Simulation summary

- BaSiF₆ (barium hexafluorosilicate) (space group R3̄m, rhombohedral), (112̄0) facet, t_film = 3.6 Å: PBEsol electron affinity 1.83 eV
- HgZn2SeTe2 (space group P1), neutral Hg interstitial, 24-atom cell, from the pure elements: r2SCAN+D3(BJ)-ATM formation energy 1.96 eV